When La2GeI2 [R-3m] is calculated with hybrid DFT (HSE06), the calculated bandgap is 0.71 eV.
When CuBeGaCl6 [No. 9] is calculated with DFT (r2SCAN), the volume per atom is 33.4 A^3/atom.
When HfIrSn [P-62m] (compare: structure) is calculated with RPBE, the RPBE equilibrium volume is 19.66 A^3/atom and the ΔE_f (RPBE) is -0.641 eV/atom.
When Tl3TaSe4 (thallium tantalum selenide) [No. 217] is calculated with DFT (r2SCAN), the density ρ is 7.27 g/cm3, the formation energy with respect to competing phases is -63 meV per atom and the E_coh is 3.75 eV/atom.
When Pt3Bi4Te2 [No. 157] is calculated with rev-vdW-DF2, the E_exf is 45.9 meV/Å^2.
When Cu on Rh(111) at 95 °C and 10000 Pa with +2% applied strain is calculated with RPBE (remark: counted from water less hydrogen), the ΔE(O*) is 0.67 eV.
When HfO2: polar orthorhombic HfO2 with 1 La and 2 O added, and 1 Hf removed, in charge state −1, structure c44312 is calculated with PBEsol, the energy change from the start is 0.24 eV.
When Mg2Au (101) [No. 62] is calculated with DFT (r2SCAN), the work function φ is 3.77 eV.
We ran r2SCAN+rVV10 on pyrite-type platinum diphosphide (210) [No. 205] (remark: may be polar) and found that its surface formation energy is 2.27 J/m^2.
When BaPtAl [No. 198] is calculated with DFT (r2SCAN), the volume per atom is 27.3 A^3/atom.
When LaZrGe [I4/mmm] is calculated with r2SCAN+rVV10, the energy by which FM order is favored over the best competing order is 15 meV per magnetic atom.
When ThTlPb4 [No. 123] is calculated with r2SCAN+rVV10, the volume per atom is 29.6 A^3/atom.
We ran DFT (r2SCAN) on NbO (niobium monoxide) [No. 221] and found that its density ρ is 7.23 g/cm3, its formation energy with respect to competing phases is -51 meV per atom, its E_coh is 6.85 eV/atom and its total DOS at the Fermi energy is 0.35 per eV per atom. In the lab, NbO (Pm-3m) shows a density of 7.3 g/cm³ (X-ray) and a cohesive energy of 7.3 eV per atom (heat of atomization of crystalline solid).
We ran DFT (PBE) on the (101) surface of Cs3Cu4Se4 [P2/m] and found that its surface formation energy is 0.11 J/m^2.
We ran r2SCAN+rVV10 on Tl3AlTeI4 [No. 1] and found that its density ρ is 6.08 g/cm3, its formation energy with respect to competing phases is 76 meV per atom and its E_coh is 2.75 eV/atom.
When PbZrSi2O8 [No. 51] is calculated with r2SCAN+rVV10, the formation enthalpy is -2.71 eV/atom.